DFT results

Within DFT (r2SCAN), Cs2Zn3N2S [R-3m, No. 166] is found to have an atomic volume of 23 Å³/atom.
thallium(I) selenide [P31m, No. 157] was studied in r2SCAN+rVV10, where its atomic volume equals 31 Å³/atom.